[r2SCAN+U] CuMo2O6 (P-1): largest atomic moment = 0.34 μB, magnetisation = 0.00 T, lead of parallel spins over the best other order = -84.2 meV per magnetic atom
[r²SCAN] hexagonal HfInIrRu (P6_3mc, No. 186) (remark: the magnetic order is undecided): largest atomic moment = 0.29 μB, magnetisation = 0.07 T, size of the spin polarisation at Fermi level = 12 %, lead of parallel spins over the best other order = 0.0 meV per magnetic atom